Simulation summary

Formula & Space group & Method & Remark & Computed bandgap [eV] & observed \\
\hline
K4Pb3O8 & R-3m & r2SCAN & - & 1.07 & - \\
C$_{14}$H$_{12}$CaN$_2$O$_{10}$ & No. 2 & HSE06 & - & 3.74 & - \\
FeNbTe$_5$ & No. 11 & HSE06 & - & 0.00 & - \\
Fr2PdO2 & Immm & r2SCAN & - & 0.91 & - \\
MgCu4Al8 & I4/mmm & r2SCAN & - & 0.00 & - \\
PuSnO & P4/nmm & HSE06 & - & 0.00 & - \\
Th$_2$Ru$_2$Pb & No. 65 & r2SCAN & - & 0.00 & - \\
NiTiO$_3$ & No. 1 & HSE06 & - & 2.81 & - \\
Cs$_2$AgAsI$_6$ & No. 225 & HSE06 & - & 0.78 & - \\
SrTiO$_3$ & No. 99 & HSE06 & - & 3.36 & SrTiO3 (perovskite): band gap 3.2 eV (approximate value) \\
NdOsO$_4$ & No. 33 & HSE06 & 4f levels left out & 2.10 & - \\
AgF$_3$ & No. 204 & HSE06 & - & 2.01 & - \\
BS2F3 & C2/c & HSE06 & - & 3.37 & - \\
LiThNS & No. 129 & HSE06 & - & 3.10 & - \\
MgGa$_2$SiAs$_4$ & No. 121 & HSE06 & - & 1.55 & - \\
BaCaGeO$_4$ & No. 11 & r2SCAN & - & 4.48 & - \\
Cs2HgCdF6 & Fm-3m & r2SCAN & - & 2.45 & - \\
AgNO2 & C2 & r2SCAN+rVV10 & - & 1.43 & - \\
Na$_2$W$_2$O$_7$ & No. 36 & r2SCAN & - & 2.65 & - \\
ZrTe$_2$S$_6$ & No. 12 & HSE06 & - & 1.44 & - \\
InHf$_4$N$_3$ & No. 194 & HSE06 & - & 0.00 & - \\
Cu2MgSiSe2S2 & C2 & HSE06 & - & 2.49 & - \\
K$_3$Ac$_2$PuSe$_6$ & No. 12 & HSE06 & - & 2.66 & - \\
Na$_2$CrH$_2$F$_8$ & No. 12 & HSE06 & - & 3.40 & - \\